[r²SCAN] ScAl3N4 (space group No. 6): density = 3.333 g/cm³, mean distance to the nearest neighbour = 1.902 Å, lattice constant a = 5.045 Å, lattice constant b = 3.202 Å, lattice constant c = 5.611 Å, β of the conventional cell = 90.34 °
[Tersoff (force field)] ZnO (space group F-43m), -1% biaxial strain in the (111) plane: energy relative to the unstrained cell = 1.645 meV/atom, mean in-plane stress, positive in tension = -2.257 GPa
[PBEsol] GaAlNSb (space group R3m), at 8 GPa (remark: doubtful: the k-mesh, or the interpolation on it, may be too coarse): density of states within about 0.2 eV of the Fermi level = 0.253 states/eV per atom, mean Fermi velocity = 8.607 10⁵ m/s
[revPBE+D3(BJ)] In3GaSe2S2 (space group P3m1), +1.5% biaxial strain in the (0001) plane: calculated band gap = 0.42 eV
[HSEsol] Sc2O2S (space group P63/mmc), +1.5% uniaxial strain along [1-100]: calculated smallest direct gap = 3.656 eV
[PBE] PdPtGaAl (space group No. 99) (remark: doubtful: it includes the strain energy of another functional's geometry): formation energy = -0.70 eV per atom
[PBE] Ti3SnO8 (space group No. 12), (001)-plane biaxial strain: +1.2%: electron effective mass = 0.73 electron masses
[PBE+D3(BJ)] Li2Nb4O11 (space group No. 12), under 3 GPa pressure: volume = 12.6 Å³ per atom